Computed values

La3Co3Ni3As5P in P1 (middle pair) was studied in r2SCAN, where its minimum P–P separation equals 3.948 Å.
Within r2SCAN, Y2Pd6PS7 in R3 (far pair) is found to have a minimum P–P separation of 5.771 Å.
Within r2SCAN, Cu6As2PS7 in Pm (far pair) is found to have a minimum P–P separation of 6.157 Å.
Within HSE06, Mg7PTe8 in Fmm2 (close pair) is found to have a minimum P–P separation of 2.433 Å.
Li6Nb2PO6 in P1 (close pair) was studied in r2SCAN, where its minimum P–P separation equals 2.189 Å.
Ti12Al4C7P in P-3m1 (middle pair) was studied in r2SCAN, where its minimum P–P separation equals 4.633 Å.
Ag4Cu4PO5 in C2 (close pair) was studied in r2SCAN, where its minimum P–P separation equals 2.298 Å.